Computed values

Within r2SCAN, Ca₁₃Y₆F₄₃ (calcium yttrium fluoride) (space group R3) is found to have an E_VBM − E_VBM(opposite spin) of 6.31 eV and an energy of the other spin channel's band edge above the conduction band minimum of 0.78 eV.

Within r2SCAN, Sr₂Ca(BO₃)₂ (space group R-3m) is found to have an average Sr Bader charge of 1.64 e, an average Ca Bader charge of 1.60 e, an average B Bader charge of 2.40 e and an average O Bader charge of -1.61 e.

Within r2SCAN, the Mg-Ag-Zn compound MgAg₄Zn₄ (space group I4/mmm) is found to have a formation enthalpy of -0.06 eV/atom.

Within r2SCAN, Sc4NiZn2Ga (space group R-3m) is found to have a number of electrons in occupied 4s states per Ga atom of 1.3, a gallium 4s band centre (filled states only, Fermi level at zero) of -6.61 eV, a number of electrons in occupied 4p states per Ga atom of 3.0 and a gallium 4p band centre (filled states only, Fermi level at zero) of -2.35 eV.